DFT results

Task: estimate the optB88-vdW result for tin substituting for manganese in B2 NiMn (1/16 substitution).
Answer: DOS near E_F (about ±0.4 eV) 0.797 states/eV per atom, spin polarization near the Fermi level -43.56 % and largest local magnetic moment (spin contribution) 3.505 μB

Q: What does MACE-MPA-0 (machine-learned potential) give for Pb2Ca2SbBiS (space group I4mm)?
A: The atomic volume is 33 Å3/atom.

Q: What does HISS give for the (110) surface of KSrRhH6 (space group F-43m) (10.8 Å film)?
A: The theoretical minimum direct energy gap is 4.877 eV.

Task: estimate the rVV10 result for Ga substituting for Ta (site 1 of 3) in TaSe2 (space group P-6m2) (25% Ga).
Answer: DOS near E_F (about ±0.4 eV) 0.676 states/eV per atom